Computed values

W2Re3S6Se4 (Cm) by r²SCAN+D3(BJ) -> density of states N(E) averaged over approximately E_F ± 0.4 eV 0.326 states/eV per atom
VRh3 (Pm-3m), Ti substituting for V, 1 in 8 by r²SCAN+SOC -> density of states N(E) averaged over approximately E_F ± 0.4 eV 0.671 states/eV per atom
Ta3NbMoS10 (R3m) by r²SCAN+D3(BJ) -> density of states N(E) averaged over approximately E_F ± 0.4 eV 0.516 states/eV per atom
ScRu2Ga2 (P4/mbm), Cd substituting for Ga, 1 in 12 by r²SCAN+D3(BJ)-ATM -> density of states N(E) averaged over approximately E_F ± 0.4 eV 0.383 states/eV per atom